compound  space group  case  functional  result
BaZnGaSn2  #119  -  r²SCAN  mass per unit volume 6.29 g/cm^3; atomization energy per atom 3.00 eV/atom; density of states at the Fermi level 0.179 per eV per atom
ordered Hf0.5Zr0.5SeS2  #6  -  r²SCAN+D4  average electron effective mass 0.29 m₀
Nb8MoC8  #162  -  GGA-PBEsol  volume per atom 11.5 Å3/atom
Tc2O7  #61  -  r²SCAN+rVV10  calculated Kane energy at the minimum direct band gap 0.77 eV
SnSb2  #164  -  r²SCAN  net spin moment 0.00 μ_B/atom
Ba3Hf3GeS10  #2  -  r²SCAN+rVV10  static k value 42.4
VPtSi  #62  -  r²SCAN  net spin moment 0.00 μ_B/atom
AgHg2Te2I  Cm  -  r²SCAN  volume per atom 35.8 Å3/atom
NbSeS2  #2  -  r²SCAN+rVV10  mass per unit volume 4.77 g/cm^3; signed distance to the hull of all other phases (positive above) 74 meV per atom; atomization energy per atom 4.75 eV/atom
YScS2  #166  -  r²SCAN  mass per unit volume 4.24 g/cm^3; signed distance to the hull of all other phases (positive above) 20 meV per atom; density of states at the Fermi level 0.50 per eV per atom
K2Na3TlO4  Pnnm  temperature: 300  Boltzmann equation in r²SCAN  mode-averaged phonon linewidth normalized by frequency at 300 K with the r2SCAN meta-GGA 12.3 %
LiFe2NbO6  R-3  -  r²SCAN+U  formation energy per atom -2.13 eV/atom
SrCaN  #160  -  optB86b-vdW  mass per unit volume 3.03 g/cm^3; signed distance to the hull of all other phases (positive above) 18 meV per atom; density of states at the Fermi level 0.32 per eV per atom
Li5HgBi  R3m  -  r²SCAN  calculated band gap 0.00 eV
KAsTe2  #166  -  HSE  calculated band gap 1.27 eV
Li4Pd3Ag  #187  -  phonons alone in r²SCAN, at 300 K  electron λ_mfp (300 K, r2SCAN) 29.8 nm